DFT results

Compound & Symmetry & Functional & Mean distance from the Mo site to its 4 nearest neighbours [Å] \\
\hline
Mo2Gd2O7 & C2/m & DFT (PBEsol) & 1.900 \\